Relaxed structures from a DFT study of Sc on Nb's site at the 1/2⟨111⟩ 71° mixed dislocation in Nb (Im-3m)

They can include metastable forms and reference structures, such as a clean host or a free molecule. Learned potentials proposed many of the starting structures, and made any amorphous part.

The defect in the perfect supercell (Nb215Sc), relaxed in PBEsol with the first 36 atoms held:
216
Lattice="21.3781 0 -0.9448 12.0252 20.8283 0 0 0 8.5031" pbc="T T T"
Nb 8.017 9.257 0
Nb 12.025 11.571 0
Nb 24.05 13.886 0
Nb 20.042 16.2 0
Nb 10.689 9.257 0.945
Nb 6.681 11.571 0.945
Nb 18.706 13.886 0.945
Nb 22.714 16.2 0.945
Nb 9.353 6.943 1.89
Nb 9.353 11.571 1.89
Nb 21.378 13.886 1.89
Nb 21.378 18.514 1.89
Nb 8.017 9.257 2.834
Nb 12.025 11.571 2.834
Nb 24.05 13.886 2.834
Nb 20.042 16.2 2.834
Nb 10.689 9.257 3.779
Nb 6.681 11.571 3.779
Nb 18.706 13.886 3.779
Nb 22.714 16.2 3.779
Nb 9.353 6.943 4.724
Nb 9.353 11.571 4.724
Nb 21.378 13.886 4.724
Nb 21.378 18.514 4.724
Nb 8.017 9.257 5.669
Nb 12.025 11.571 5.669
Nb 24.05 13.886 5.669
Nb 20.042 16.2 5.669
Nb 10.689 9.257 6.614
Nb 6.681 11.571 6.614
Nb 18.706 13.886 6.614
Nb 22.714 16.2 6.614
Nb 9.353 6.943 7.558
Nb 9.353 11.571 7.558
Nb 21.378 13.886 7.558
Nb 21.378 18.514 7.558
Nb 8.019 0.001 -0.001
Nb 4.012 2.315 -0.002
Nb 12.022 2.314 0.004
Sc 20.041 2.313 -0.001
Nb 8.019 4.628 -0.001
Nb 16.022 4.634 -0.001
Nb 4.016 6.946 0.002
Nb 12.021 6.945 0
Nb 20.042 6.954 0
Nb 16.032 9.262 -0.004
Nb 24.053 9.263 0.004
Nb 20.042 11.576 0
Nb 8.017 13.882 0
Nb 16.033 13.886 -0.001
Nb 12.023 16.193 0.002
Nb 28.056 16.194 -0.004
Nb 16.04 18.512 0.003
Nb 24.046 18.512 0
Nb 28.047 20.822 -0.001
Nb 10.687 0.001 0.945
Nb 6.684 2.315 0.941
Nb 14.693 2.313 0.946
Nb 2.683 4.634 0.945
Nb 10.687 4.628 0.946
Nb 6.685 6.945 0.945
Nb 14.691 6.945 0.942
Nb 22.715 6.946 0.946
Nb 18.708 9.265 0.942
Nb 14.697 11.571 0.946
Nb 22.714 11.575 0.945
Nb 10.689 13.881 0.945
Nb 26.723 13.886 0.945
Nb 14.699 16.195 0.948
Nb 10.689 18.503 0.944
Nb 18.71 18.512 0.945
Nb 26.715 18.511 0.942
Nb 14.709 20.823 0.945
Nb 18.672 4.688 0.963
Nb 30.696 20.768 0.965
Nb 21.377 0.005 1.882
Nb 1.403 2.314 1.907
Nb 9.352 2.314 1.89
Nb 17.377 2.314 1.879
Nb 5.349 4.634 1.886
Nb 13.354 4.632 1.891
Nb 21.377 4.624 1.883
Nb 17.362 6.956 1.896
Nb 5.347 9.259 1.89
Nb 13.361 9.258 1.889
Nb 21.379 9.267 1.891
Nb 17.369 11.572 1.889
Nb 25.388 11.574 1.889
Nb 13.363 13.883 1.889
Nb 9.355 16.193 1.887
Nb 17.371 16.197 1.891
Nb 25.385 16.199 1.889
Nb 13.363 18.511 1.89
Nb 29.388 18.5 1.896
Nb 17.374 20.823 1.887
Nb 25.379 20.824 1.891
Nb 8.018 0 2.834
Nb 16.027 0 2.831
Nb 4.022 2.315 2.84
Nb 12.026 2.314 2.835
Nb 8.018 4.629 2.835
Nb 16.028 4.627 2.831
Nb 4.015 6.948 2.835
Nb 12.023 6.945 2.836
Nb 20.045 6.948 2.831
Nb 16.034 9.257 2.831
Nb 24.05 9.258 2.834
Nb 20.042 11.574 2.835
Nb 8.017 13.884 2.835
Nb 16.035 13.885 2.835
Nb 12.026 16.191 2.835
Nb 28.059 16.2 2.833
Nb 16.04 18.509 2.834
Nb 24.048 18.512 2.836
Nb 20.042 2.314 2.89
Nb 10.687 0 3.78
Nb 6.682 2.314 3.777
Nb 14.693 2.314 3.777
Nb 2.675 4.635 3.776
Nb 10.688 4.628 3.78
Nb 18.702 4.635 3.786
Nb 6.682 6.945 3.78
Nb 14.694 6.943 3.782
Nb 22.717 6.948 3.777
Nb 18.707 9.26 3.781
Nb 14.697 11.573 3.78
Nb 22.715 11.574 3.78
Nb 10.69 13.882 3.78
Nb 26.722 13.883 3.779
Nb 14.698 16.201 3.779
Nb 10.694 18.509 3.774
Nb 18.708 18.512 3.781
Nb 26.719 18.513 3.782
Nb 14.701 20.822 3.776
Nb 30.728 20.82 3.784
Nb 5.346 -0.002 4.726
Nb 1.345 2.315 4.729
Nb 9.353 2.314 4.724
Nb 17.361 2.314 4.718
Nb 5.345 4.631 4.725
Nb 13.361 4.631 4.722
Nb 21.381 4.637 4.718
Nb 17.367 6.947 4.725
Nb 5.346 9.259 4.725
Nb 13.36 9.259 4.722
Nb 21.375 9.262 4.721
Nb 17.369 11.573 4.724
Nb 25.387 11.574 4.724
Nb 13.362 13.884 4.724
Nb 9.356 16.195 4.727
Nb 17.371 16.198 4.726
Nb 25.386 16.198 4.723
Nb 13.364 18.51 4.723
Nb 29.392 18.508 4.726
Nb 25.386 20.826 4.722
Nb 20.041 2.315 5.611
Nb 8.018 0 5.668
Nb 4.013 2.314 5.671
Nb 12.024 2.315 5.671
Nb 8.018 4.628 5.668
Nb 16.03 4.635 5.671
Nb 4.012 6.944 5.665
Nb 12.023 6.945 5.667
Nb 20.037 6.949 5.673
Nb 16.033 9.256 5.668
Nb 24.05 9.258 5.67
Nb 20.041 11.575 5.668
Nb 8.016 13.883 5.668
Nb 16.034 13.885 5.668
Nb 12.024 16.197 5.666
Nb 28.059 16.199 5.669
Nb 16.037 18.514 5.666
Nb 24.048 18.512 5.668
Nb 12.029 20.823 5.66
Nb 28.056 20.822 5.672
Nb 2.678 0.002 6.616
Nb 10.688 0 6.613
Nb 18.707 0.005 6.62
Nb 6.68 2.315 6.613
Nb 14.684 2.314 6.607
Nb 22.706 2.314 6.623
Nb 2.678 4.629 6.617
Nb 10.688 4.629 6.613
Nb 18.706 4.625 6.621
Nb 6.683 6.945 6.612
Nb 14.691 6.948 6.613
Nb 22.722 6.958 6.606
Nb 18.705 9.267 6.612
Nb 14.696 11.572 6.613
Nb 22.714 11.573 6.613
Nb 10.689 13.883 6.613
Nb 26.721 13.883 6.614
Nb 14.697 16.2 6.616
Nb 10.686 18.509 6.616
Nb 18.708 18.512 6.612
Nb 26.716 18.509 6.613
Nb 17.302 2.314 7.541
Nb 21.413 4.69 7.536
Nb 9.354 2.315 7.558
Nb 5.352 4.633 7.556
Nb 13.356 4.634 7.56
Nb 17.368 6.946 7.557
Nb 5.346 9.258 7.559
Nb 13.36 9.26 7.557
Nb 21.376 9.265 7.56
Nb 17.368 11.574 7.558
Nb 25.386 11.571 7.558
Nb 13.362 13.885 7.559
Nb 9.352 16.191 7.557
Nb 17.37 16.199 7.559
Nb 25.384 16.198 7.558
Nb 13.369 18.502 7.551
Nb 29.394 18.511 7.557
Nb 17.377 20.825 7.557
Nb 25.381 20.823 7.561
Nb 12.059 20.77 8.484
